Computed values

KAgTa2O6 (potassium silver tantalum oxide) (#155) / PBEsol / volume per atom 12.4 A^3/atom
SnSi2O6 (#21), at 10 GPa / SevenNet-l3i5 (machine-learned potential) (remark: doubtful: it relaxed to a cell whose proportions differ from the given one's by over 8%) / volume per atom 13.0 A^3/atom
Mn-Ni compound Mn3Ni (#221) / MACE-MPA-0 (machine-learned potential) / volume per atom 11.3 A^3/atom
Sr2PbTiO6 (strontium lead titanium oxide) (#123) / PBEsol / volume per atom 13.4 A^3/atom
MgZnGeSb2 (#187), at 1.5 GPa / PBEsol / volume per atom 25.0 A^3/atom
tetragonal lithium indate, +1.2% biaxial strain in the (001) plane / PET-OMAD-S (machine-learned potential) / volume per atom 11.0 A^3/atom
ordered Sn0.5Ge0.1Si0.4 (#160) / GFN1-xTB (tight binding) / volume per atom 27.7 A^3/atom
Hg-Pb-Sn compound HgPb2Sn (#8) / PBEsol / volume per atom 27.5 A^3/atom